Computed values

## SnS [Pnma], (010) surface, 8.0 Å film
PBE results
remark: doubtful: it includes the strain energy of another functional's geometry
surface energy: 0.29 J m-2

## NiSb2Te4 [R-3m]
rev-vdW-DF2 results
formation energy per atom: -0.07 eV/atom

## ordered Li0.5Na1.5O [Ibam]
MACE-MPA-0 (machine-learned potential) results
θD^el: 286.0 K

## AlN6Sc5 [C2/m], (100) slab, film 14.2 angstroms in thickness
PBE results
E_vac − E_CBM: 2.96 eV

## Al4As3In2P3 [Cm]
r2SCAN results
mass density: 3.893 g/cc
average nearest-neighbor distance: 2.430 Å
unit cell dimension a: 21.00 Å
unit-cell edge length b: 4.034 Å
c lattice constant: 6.994 Å
lattice parameter β (conventional cell): 109.4 °

## C2TaZr [P4/mmm], neutral Zr vacancy defect (Vac_Zr), 32-atom supercell, referenced to the pure elements
PBE results
E_form: 6.53 eV

## LuGa3, (111) film, about 10 Å thick, with Al for the outermost Ga
PBEsol results
electron work function: 4.03 eV

## Ge2O8PbSi [C2], O-site N (N_O) (site 4 of 4), doped with 12.5% nitrogen
r2SCAN results
M_tot per cell: 1 μB
largest local magnetic moment (spin contribution): 0.358 μB

## ordered Cd0.25Zn0.75S0.5Se0.5 [P3m1], neutral Cd vacancy defect (Vac_Cd), 32-atom supercell, referenced to the pure elements
PBEsol results
remark: doubtful
E_form: 2.28 eV

## Ge3LaRh [I4mm]
MACE-MPA-0 (machine-learned potential) results
formation energy per atom: -0.77 eV/atom

## CN2Ti3 [P-3m1], neutral N vacancy defect (Vac_N), 24-atom supercell, referenced to the pure elements
PET-OMat-S (machine-learned potential) results
E_form: 2.75 eV

## B2 AlFe, (110) slab, film 6.1 angstroms in thickness
PBE+rVV10L results
electron work function: 4.78 eV

## YMnAl [P4/nmm], (100) surface, 4.2 Å film
r2SCAN results
remark: doubtful
theoretical VBM–CBM gap: 0.00 eV

## Al6MoTi [P-1]
PET-OMat-S (machine-learned potential) results
mean atomic volume: 15.4 A^3/atom

## ordered Nb3Al0.5In0.5 [Pm-3]
SevenNet-0 (machine-learned potential) results
remark: doubtful: the cell and its end members may not have kept one structure
mixing energy relative to Nb3Al and Nb3In in the Pm-3n structure: 8.001 meV/atom

## ordered Zr0.25Ti0.75O2 [Cmmm]
SevenNet-l3i5 (machine-learned potential) results
formation energy per atom: -3.07 eV/atom